Simulation summary

| Compound | Method | Result |
|---|---|---|
| adsorbed S monomer on ML 1T-SnS2 | r²SCAN+rVV10 | distance to the nearest S atom (at the easiest hop's saddle) 1.96 Å; height above the clean surface's outermost atom (at the easiest hop's saddle) 1.67 Å; Bader charge (at the easiest hop's saddle) -0.17 e; magnitude of its Hirshfeld spin moment (at the easiest hop's saddle) 0.00 μB |
| adsorbed Ir monomer on ML 1T-HfS2 | r²SCAN+rVV10 | distance to the nearest S atom (at its lowest site) 2.28 Å; height above the clean surface's outermost atom (at its lowest site) 0.51 Å; Bader charge (at its lowest site) -0.11 e; magnitude of its Hirshfeld spin moment (at its lowest site) 0.60 μB |